Within MACE-MPA-0 (machine-learned potential), rhombohedral Sn5InNi6 in R32 is found to have a transverse speed of sound in a polycrystal of 2.143 km/s and an elastic Debye temperature of 274.5 K.
Within PBEsol, Mo4ZnSiC2 in P-6m2 is found to have an energy of formation of -0.15 eV/atom.
tetragonal Ru4La4Si3Ge in I4mm was studied in PBEsol, where its longitudinal speed of sound in a polycrystal equals 4.257 km/s, its transverse speed of sound in a polycrystal equals 2.367 km/s and its elastic Debye temperature equals 284.8 K.
alpha-Si3N4 in P31c (+6.75% shear strain between [0001] and [11-20]) was studied in LDA, where its energy relative to the unstrained cell equals 18.49 meV/atom and its shear stress equals 8.514 GPa.